Formula, Space group, Functional, Magnetic moment per atom [μ_B/atom]
VBaRbO₃, Cmce, PBE+U, 0.00